Computed values

K2MgSnS4 [I-42m, tetragonal]
functional: DFT (LDA)
mean electronic relative permittivity: 4.595
long-wavelength refractive index (mean over directions): 2.144
birefringence (extraordinary less ordinary index): 0.158

B2PAs [I-42d, tetragonal], uniaxially strained by -1.5% along [110]
functional: DFT-PBEsol
remark: doubtful
mean electronic relative permittivity: 9.695
long-wavelength refractive index (mean over directions): 3.114

BaCaZnS3 [Cmcm]
functional: DFT (r2SCAN)
mean electronic relative permittivity: 4.809
long-wavelength refractive index (mean over directions): 2.193

ordered In0.4Al0.6N [R3m, rhombohedral], +2% (0001) biaxial strain
functional: DFT-PBEsol
remark: doubtful
mean electronic relative permittivity: 6.131
long-wavelength refractive index (mean over directions): 2.476

MgGa2HfO6 [R3, rhombohedral]
functional: EV93
mean electronic relative permittivity: 3.996
long-wavelength refractive index (mean over directions): 1.999
birefringence (extraordinary less ordinary index): -0.045

Be2AsN3 [Cmc21, orthorhombic], at a pressure of 10 GPa
functional: DFT (LDA)
mean electronic relative permittivity: 5.184
long-wavelength refractive index (mean over directions): 2.277

MgIn2SnN4 [I-42m, tetragonal], cell parameters taken from MgGa2SnN4
functional: DFT-PBEsol
remark: doubtful
mean electronic relative permittivity: 6.853
long-wavelength refractive index (mean over directions): 2.618

Ba2La2O2SeS2 [C2/m]
functional: DFT (r2SCAN)
mean electronic relative permittivity: 4.688
long-wavelength refractive index (mean over directions): 2.165

ordered Zn0.75Hg0.25S0.75Se0.25 [Amm2, orthorhombic]
functional: DFT-PBEsol
remark: doubtful
mean electronic relative permittivity: 7.434
long-wavelength refractive index (mean over directions): 2.727

ordered Zn0.25Mg0.75Se0.25Te0.5S0.25 [Pm, monoclinic]
functional: r²SCAN+D4
mean electronic relative permittivity: 5.120
long-wavelength refractive index (mean over directions): 2.263

Ba2MgB2O6 [R-3m, rhombohedral]
functional: PBEsol+D3(BJ)
mean electronic relative permittivity: 3.510
long-wavelength refractive index (mean over directions): 1.873
birefringence (extraordinary less ordinary index): -0.131

Lu4SiGe3O14 [R-3m]
functional: DFT-PBEsol
mean electronic relative permittivity: 4.402
long-wavelength refractive index (mean over directions): 2.098
birefringence (extraordinary less ordinary index): 0.019